| Crystal | System | Functional | Remark | C-Hf distance of the newly formed bond in the product [Å] |
|---|---|---|---|---|
| fluorinated monoclinic HfO2(-111), with 18.3 F per nm² | ligand transfer F* + In(CH3)3 → CH3* + InF(CH3)2, which hands CH3 to a top Hf atom (originally bonded to 5 F and 3 O), 1.31 nm² cell | r2SCAN+rVV10 | the starting site has a lower form; the surface is metastable, as it has a lower form | 2.19 |